Computed values

Formula; Space group; Method; Cell volume per atom [Å³/atom]
Mg11Al6Ti6O32; R32; hybrid DFT (HSE06); 10.3